Simulation summary

We ran DFT (r2SCAN) on Cs2ScU3O12 (R-3m) and found that its heat of formation is -3.1 eV per atom. When Cr2FeIrN (Pmm2) is calculated with DFT (r2SCAN), the heat of formation is -0.3 eV per atom. We ran DFT (r2SCAN) on AuIrSe4 (P2/m) and found that its heat of formation is -0.3 eV per atom. When Gd3PdAl3Ge2 (P-62m) is calculated with DFT (r2SCAN), the heat of formation is -0.8 eV per atom. We ran r2SCAN+U on CoMn4O8 (C2/m) and found that its heat of formation is -1.8 eV per atom. When Ac2AsBr2 (R-3m) is calculated with r2SCAN+rVV10, the heat of formation is -2.0 eV per atom. We ran r2SCAN+rVV10 on magnesium telluride (R-3m) and found that its heat of formation is -1.0 eV per atom. Experiment gives MgTe (wurtzite (B4), P63mc) a formation enthalpy of -208 kJ/mol (298 K). We ran r2SCAN+rVV10 on HgAuAsS3 (Cc) and found that its heat of formation is -0.1 eV per atom. When YSe2Cl2 (C2/m) is calculated with r2SCAN+rVV10, the heat of formation is -1.7 eV per atom. We ran r2SCAN+rVV10 on Ba2SrMgO (P4/mmm) and found that its heat of formation is -1.2 eV per atom. When Ti2MnCoRh2Al2 (P-4m2) is calculated with DFT (r2SCAN), the heat of formation is -0.8 eV per atom. When CoGa2IO8 (Cmmm) is calculated with DFT (r2SCAN), the heat of formation is -1.2 eV per atom. We ran r2SCAN+rVV10 on Sn5Ge3Br16 (Cm) and found that its heat of formation is -0.7 eV per atom. We ran DFT (r2SCAN) on Ac3Al5SnO14 (P321) and found that its heat of formation is -3.3 eV per atom. When TaMoC (C2/m) is calculated with DFT (r2SCAN), the heat of formation is -0.4 eV per atom. We ran r2SCAN+rVV10 on rock-salt AmSe and found that its heat of formation is -2.1 eV per atom. When Mg6ZnAl (P-6m2) is calculated with DFT (r2SCAN), the heat of formation is 0.0 eV per atom. When Ti6Fe5 (Immm) is calculated with DFT (r2SCAN), the heat of formation is -0.1 eV per atom. When Ba2SrPt (Cmmm) is calculated with r2SCAN+rVV10, the heat of formation is -0.5 eV per atom. When MoRh3Pt12 (P4/mmm) is calculated with DFT (r2SCAN), the heat of formation is -0.1 eV per atom. When CaAu2Al3 (C2/m) is calculated with DFT (r2SCAN), the heat of formation is -0.6 eV per atom. We ran DFT (r2SCAN) on VNiAs (Pnma) and found that its heat of formation is -0.5 eV per atom. We ran DFT (r2SCAN) on Ca6MgIn3 (P2_1/m) and found that its heat of formation is -0.4 eV per atom. When Mg4Pt15In (P4/mmm) is calculated with DFT (r2SCAN), the heat of formation is -0.6 eV per atom. We ran DFT (r2SCAN) on LiTaIrAl (F-43m) and found that its heat of formation is -0.8 eV per atom. We ran r2SCAN+U on Sr2YMoO6 double perovskite and found that its heat of formation is -3.1 eV per atom. When Mg14CrCu (Amm2) is calculated with DFT (r2SCAN), the heat of formation is 0.1 eV per atom. We ran r2SCAN+U on Tl2NiFeF6 (I4/mmm) and found that its heat of formation is -2.3 eV per atom. We ran DFT (r2SCAN) on ordered V2Ge0.5Si0.5C (P-6m2) and found that its heat of formation is -0.6 eV per atom. We ran r2SCAN+rVV10 on C13H13FO4S (P-1) and found that its heat of formation is -0.3 eV per atom. We ran DFT (r2SCAN) on Ca8Zn2Sn (Imm2) and found that its heat of formation is -0.3 eV per atom. We ran r2SCAN+rVV10 on KU2Se6 (Immm) and found that its heat of formation is -1.4 eV per atom.